Crystal & Symmetry & Method & Result \\
\hline
BaZnGeSe$_4$ & Ama2 & the study of doping limits (r2SCAN, against HSE06's band edges) & p-type dopability limit above the valence band edge 0.50 eV; n-type Fermi-level pinning position below the conduction band edge 0.32 eV; larger of the doping-limit offsets E$_C$ − E$_{lim}$(n) and E$_{lim}$(p) − E$_V$ 0.50 eV \\
Ag2MgGeSe4 & I-4 & the study of doping limits (r2SCAN+rVV10, against HSE06's band edges) & p-type dopability limit above the valence band edge 0.30 eV; n-type Fermi-level pinning position below the conduction band edge 0.41 eV \\
CaAsP2 & P-1 & the study of doping limits (r2SCAN, against HSE06's band edges) & p-type dopability limit above the valence band edge -1.00 eV; n-type Fermi-level pinning position below the conduction band edge -0.54 eV; doping limit (lesser of n-type and p-type) -1.00 eV \\
CdBe$_2$Te$_3$ & Cc & the study of doping limits (r2SCAN+rVV10, against HSE06's band edges) & p-type dopability limit above the valence band edge -0.69 eV; n-type Fermi-level pinning position below the conduction band edge 0.88 eV \\